Relaxed structures from a DFT study of the reaction Al(CH3)2Cl* → Al(CH3)Cl* + CH3* on Al/Sc-terminated Al3Sc(111) precovered with 2.5 Me-amd per nm²

They can include metastable forms and reference structures, such as a clean host or a free molecule. Learned potentials proposed many of the starting structures, and made any amorphous part.

A slab (Al84C20H45N10Sc28), relaxed in rev-vdW-DF2 with the first 56 atoms held:
187
Lattice="15.3199 0 0 -7.66 13.2674 0 0 0 25" pbc="T T F"
Sc 0 0 6
Al 7.66 0 6
Al 2.736 0.948 6
Al 10.396 0.948 6
Sc 5.471 1.895 6
Al 13.131 1.895 6
Al 0.547 2.843 6
Al 8.207 2.843 6
Al 3.283 3.791 6
Sc 10.943 3.791 6
Al -1.641 4.738 6
Al 6.019 4.738 6
Sc 1.094 5.686 6
Al 8.754 5.686 6
Al -3.83 6.634 6
Al 3.83 6.634 6
Al -1.094 7.581 6
Sc 6.566 7.581 6
Al 1.641 8.529 6
Al 9.301 8.529 6
Sc -3.283 9.477 6
Al 4.377 9.477 6
Al -0.547 10.424 6
Al 7.113 10.424 6
Al -5.471 11.372 6
Sc 2.189 11.372 6
Al -2.736 12.32 6
Al 4.924 12.32 6
Al 6.019 0.316 8.364
Al 13.678 0.316 8.364
Al 1.094 1.264 8.364
Sc 8.754 1.264 8.364
Al 3.83 2.211 8.364
Al 11.49 2.211 8.364
Sc -1.094 3.159 8.364
Al 6.566 3.159 8.364
Al 1.641 4.107 8.364
Al 9.301 4.107 8.364
Sc 4.377 5.054 8.364
Al 12.037 5.054 8.364
Al -0.547 6.002 8.364
Al 7.113 6.002 8.364
Al 2.189 6.95 8.364
Sc 9.848 6.95 8.364
Al -2.736 7.897 8.364
Al 4.924 7.897 8.364
Sc 0 8.845 8.364
Al 7.66 8.845 8.364
Al -4.924 9.793 8.364
Al 2.736 9.793 8.364
Al -2.189 10.74 8.364
Sc 5.471 10.74 8.364
Al 0.547 11.688 8.364
Al 8.207 11.688 8.364
Sc -4.377 12.636 8.364
Al 3.283 12.636 8.364
Sc 12.092 0.644 10.719
Al 7.115 1.612 10.738
Al 9.858 2.51 10.747
Sc 2.224 2.55 10.706
Al 12.61 3.486 10.723
Sc 7.679 4.413 10.709
Sc -2.189 6.306 10.739
Al 5.459 6.285 10.7
Al 8.236 7.248 10.693
Al 6.014 9.142 10.664
Al -3.819 11.019 10.735
Al 3.796 11.049 10.686
Al -6.064 12.949 10.689
Al 4.348 0.579 10.845
Al -0.548 1.634 10.786
Al 4.916 3.521 10.807
Al 0.014 4.424 10.75
Al 2.714 5.387 10.754
Al 10.39 5.4 10.75
Al 0.505 7.262 10.763
Al -4.39 8.182 10.802
Al -1.675 9.163 10.789
Al 1.028 10.052 10.831
Al 6.529 11.923 10.821
Sc -1.078 12.038 10.817
Al 1.649 12.989 10.776
Sc 3.268 8.182 10.872
Sc 8.76 10.073 10.864
Sc 6.574 7.583 12.913
Al 2.578 0.949 13.046
Al 0.577 2.926 13.046
Sc 10.949 3.819 13.022
Al 4.556 9.558 12.996
Al -5.363 11.529 12.973
Sc 15.233 0.011 13.124
Al 10.47 1.042 13.072
Al 6.079 4.842 13.107
Sc 2.178 11.382 13.089
Al 4.813 12.285 13.075
Al 7.803 0.05 13.237
Sc 5.491 1.947 13.157
Al 8.251 2.824 13.25
Al 3.283 3.84 13.23
Al -1.677 4.652 13.162
Al 8.752 5.673 13.15
Al 11.492 6.605 13.229
Al -1.138 7.644 13.175
Al 1.554 8.54 13.235
Al -0.729 10.394 13.208
Al 13.096 1.955 13.344
Sc 1.07 5.731 13.256
Sc -3.416 9.481 13.314
Al -2.77 12.38 13.267
Al 3.871 6.581 13.431
Al 7.113 10.371 13.351
Al 9.23 8.348 13.493
N 1.73 9.883 14.63
N 4.87 0.455 14.688
N 13.964 0.854 14.73
N 4.064 2.77 14.668
N 7.168 11.797 14.703
N 0.859 12.202 14.721
C 3.662 1.333 14.757
C 5.944 12.668 14.793
C 0.508 10.745 14.858
N 1.551 5.926 15.416
N 3.726 6.702 15.386
H 3.555 9.239 15.44
N -4.162 9.636 15.43
H -0.476 5.397 15.529
H 7.73 6.927 15.48
H 5.498 7.799 15.456
N 9.279 8.32 15.456
H -2.594 10.996 15.511
H 9.246 0.669 15.679
H -0.703 2.572 15.748
H 4.809 4.434 15.705
H 8.884 11.085 15.678
C 2.586 9.622 15.792
H -1.215 12.854 15.751
C 5.706 0.381 15.891
H 1.871 1.679 15.917
C 4.379 3.449 15.933
C 7.905 11.518 15.94
C 1.349 12.888 15.927
H -5.217 13.257 15.931
C 2.766 1.04 15.957
C 14.276 1.551 15.986
H 4.796 11.266 15.97
C 5.087 12.325 15.999
H 4.181 12.948 16.012
H 6.277 1.308 16.081
C 2.655 6.272 16.073
C 4.89 7.165 16.127
C -5.118 9.015 16.121
C 0.381 5.546 16.206
C 8.296 7.543 16.198
H -0.521 9.362 16.168
C -0.107 10.384 16.204
C -3.343 10.567 16.189
H 2.262 12.435 16.34
H 2.787 10.528 16.382
H 5.113 2.901 16.543
H 3.473 3.603 16.549
H 5.535 6.339 16.481
H 2.153 8.864 16.47
H -0.905 11.073 16.487
H 8.096 12.424 16.536
H -0.241 1.063 16.562
H 13.388 1.64 16.639
H 7.375 10.791 16.587
H -3.93 11.414 16.592
H 7.578 8.183 16.743
H 0.595 12.903 16.734
H 5.116 0.149 16.796
H 0.525 4.596 16.753
H 3.265 1.223 16.927
H 0.083 6.332 16.924
H 8.762 6.841 16.909
H 5.628 12.501 16.948
H 4.624 7.796 16.992
H -2.801 10.085 17.02
H 0.637 10.419 17.018
C 2.723 6.186 17.581
C -5.161 9.137 17.625
H 3.736 5.939 17.92
H -5.213 10.197 17.919
H 2.038 5.425 17.97
H 2.444 7.148 18.044
H 9.304 8.619 18.067
H -4.24 8.728 18.069
